First-principles data

compound; symmetry; theory; result
CsRbY2Ti3O10; No. 2; r2SCAN, for its lowest face; "surface energy 0.06 J m-2; ionisation potential (IP) of the facet 2.89 eV"
Ti17O32; No. 119; r2SCAN, for its lowest face; "surface energy 0.73 J m-2; work function 4.33 eV"
AlReO4; C2/m; r2SCAN, for its lowest face; "surface energy 0.83 J m-2; work function 6.13 eV"
BaCuGeO; No. 129; r2SCAN+rVV10, for its lowest face; "surface energy 0.65 J m-2; work function 1.23 eV"
Ta2W9As; No. 129; PBEsol, for its lowest face; "surface energy 0.52 J m-2; work function 4.42 eV"
Rb3W2O8; No. 12; r2SCAN, for its lowest face; "surface energy 0.21 J m-2; ionisation potential (IP) of the facet 6.36 eV"
In2Ti4N3; No. 164; r2SCAN, for its lowest face; "surface energy 0.51 J m-2; work function 3.90 eV"
Hf4CdB6Bi; No. 156; PBEsol, for its lowest face; "surface energy 0.22 J m-2; work function 4.18 eV"